We ran DFT-PBEsol on GeSi<sub>4</sub>C<sub>4</sub>Sn in P3m1 and found that its lowest optical phonon at the zone centre (negative if imaginary) is 41.48 cm⁻¹. When InGa2NAs2 in Imm2 (+3.38% shear strain between [100] and [001]) is calculated with DFT-r2SCAN, the lowest optical phonon at the zone centre (negative if imaginary) is 63.24 cm⁻¹.